First-principles data

EuMgPt (#62) by r²SCAN → K_0 67 GPa
lead iron tantalate (#38) by r²SCAN+U → calculated min. direct gap 2.64 eV
CrV7O8 (C2/m) by r²SCAN+U → V/N 10 Å3/atom
MgZnTe2 (#26) by HSEsol → V/N 30 Å3/atom
SrCaMn2P4 (#38) by r²SCAN → calculated min. direct gap 0.25 eV
La8(CN2)11I2 (#12) by r²SCAN+rVV10 → density 4.45 g/cm^3, E_hull (compound itself excluded from the hull) 3 meV/atom, cohesion energy 6.28 eV/atom
LiCaC2N (#12) by r²SCAN → magnetization M 0.0 μB/atom
manganese tetrafluoride (#59) by r²SCAN+U → max. atomic moment 2.38 Bohr magnetons, spontaneous magnetization 0.00 T, FM stabilisation energy against the most favourable competing order -1 meV per magnetic atom
Cs2TlAgF6 (Fm-3m) by HSE06 → calculated energy band gap 2.4 eV
CePt2Al2 (#129) by r²SCAN → max. atomic moment 0.92 Bohr magnetons, spontaneous magnetization 0.00 T, absolute value of the spin polarization at E_F 0.0 %, FM stabilisation energy against the most favourable competing order -4 meV per magnetic atom
LaIrB (P4/nmm) by PBE → enthalpy of formation -0.5 eV/atom
ScZrN2 (#166) by r²SCAN → enthalpy of formation -2.1 eV/atom
FeGe2TaO8 (#6) by r²SCAN+U → V/N 10 Å3/atom
Nb4I13Br3 (#1) by r²SCAN+rVV10 → density 5.34 g/cm^3, E_hull (compound itself excluded from the hull) 5 meV/atom, cohesion energy 3.19 eV/atom
K2NaAlN2 (#72) by HSE06 → calculated energy band gap 2.2 eV
Ni5CuP (#123) by r²SCAN → enthalpy of formation -0.2 eV/atom